Simulation summary

- Ag3Na5O4 in I4/mmm, v_Na^{0} (10-fold site), 24-atom cell, from the pure elements: PBE E_f 1.87 eV